Cu in Fm-3m, cleavage fracture on a (111) plane decorated with Al_Cu substitutional defects, 1 Al per 9 primitive in-plane unit cells (planar density 2.01 × 10¹⁴ cm⁻²), electrically neutral cell, fracture plane between layers initially 2.06 Å apart / RPBE on rescaled r2SCAN geometries (remark: the same calculation in r2SCAN missed its lab check) / change in the relaxed work of separation per Al atom (its segregation energy from the crystal to the new surface, negative if it embrittles): -0.04 eV / relative change in the relaxed work of separation (from the pure crystal's): -0.5 %